Simulation summary

amorphous InGaZnO4, O atom (neighbours Ga at 1.86 Å (which has 4 O), In at 2.06 Å (5 O), In at 2.21 Å (6 O)), defect-free, quenched sample 8, rearranged to a lower form, 1 eV broadening, energy scale calibrated to ZnO's measured peak
functional: r²SCAN with a full core hole
remark: not checked against measurements; a learned potential made the glass
O K-edge σ_abs at peak 1 of 3: 0.86 Mb
X-ray absorption cross-section σ at the 2nd of 3 O K-edge peaks: 1.15 Mb
absolute height of the 3rd of 3 oxygen K-edge absorption peaks: 0.48 Mb